[HSE06] Ga2 In2 La2 O1 in I4/mmm, No. 139: computed band gap E_g = 0.0 eV
[evGW0@PBEsol] C1 Se2 in Pbcn, No. 60: computed band gap E_g = 4.7 eV
[HISS] Ba1 Co1 Fe1 P2 in C2, No. 5: computed band gap E_g = 0.0 eV
[HSE06] S3 Se3 Sn1 Ti2 in P3m1, No. 156 (remark: doubtful): computed band gap E_g = 0.2 eV
[HSEsol] Ca1 Sr1 Te4 in P4/nbm, No. 125: computed band gap E_g = 0.7 eV
[HISS] B2 PdAl in Pm-3m, No. 221, uniaxial [111] strain of +0.5%: computed band gap E_g = 0.0 eV
[optB88-vdW] H4 O2 S1 Se1 Si2 in Pc, No. 7, in the Ge2H4O2SSe lattice: computed band gap E_g = 3.1 eV
[r²SCANh] Cd1 Mg2 S2 Te1 in Cmc21, No. 36, (001) biaxial strain, ε = +4.5%: computed band gap E_g = 2.8 eV
[HSE06] Fe2 In1 Y2 in Cmmm, No. 65, (010) biaxial strain, ε = -0.8%: computed band gap E_g = 0.0 eV
[GW (G₀W₀@PBEsol)] C1 Te2 in Pa-3, No. 205: computed band gap E_g = 2.3 eV
[r2SCAN] S2 Se6 Sn3 Ta1 in P3m1, No. 156, pressure: 4.5 GPa: computed band gap E_g = 0.0 eV
[r²SCAN-L] WAlO4 in C2/m: computed band gap E_g = 1.3 eV
[HSE06] Hf1 Se3 Sr1 in Amm2, No. 38: computed band gap E_g = 0.8 eV
[HSE03] rock-salt InP in Fm-3m, No. 225: computed band gap E_g = 0.0 eV [measured: InP (zinc blende, F-43m): band gap 1.34 eV (300 K)]
[SOGGA] Ga2Al6N6AsP in Cm, +1% uniaxial strain along [100]: computed band gap E_g = 0.0 eV
[r2SCAN] Ta5Pd2 in I4/mmm, +1.2% uniaxial strain along [100]: computed band gap E_g = 0.0 eV
[HSE06] Ge1 Mn1 Sc1 in P-62m, No. 189: computed band gap E_g = 0.0 eV
[rev-vdW-DF2] Ga2 S1 Te1 in P3m1, No. 156, P3m1 chemical order, 17% hetero-pairs (remark: doubtful: the gap is so narrow that the bands may be crossed or inverted): computed band gap E_g = 0.0 eV
[HSE06] B1 N2 Sc1 in R3m, No. 160: computed band gap E_g = 3.7 eV
[HSE06] Cd1 O3 Sr2 in Immm, No. 71: computed band gap E_g = 3.3 eV
[HSE06] Cd1 In4 Mg1 Se8 in R3m, No. 160: computed band gap E_g = 0.5 eV
[HSE06] Al3 As8 Ga5 in R3m, No. 160, uniaxial [11-20] strain of +1%: computed band gap E_g = 1.6 eV
[HSE06] Ag1 Ba4 O6 Y1 in Cmcm, No. 63, pressure: 20 GPa: computed band gap E_g = 2.4 eV
[r2SCAN] Ti4CO2N in P4/mmm: computed band gap E_g = 0.0 eV